Computed values

formula; symmetry; system; theory; quadrupole coupling constant C_Q(²⁷Al) [MHz]; Voronoi spin population of the atom [electrons]
α-alumina; #167; Al vacancy neighboring a F substitutional on O (VAl–FO), charge 0, spin 1, about C1 symmetry, nucleus: Al with 6 O at 1.84 to 2.00 Å, 1.87 Å from the atom with the most spin; DD-PBE0 on HSE06 geometries; -2.19; -0.005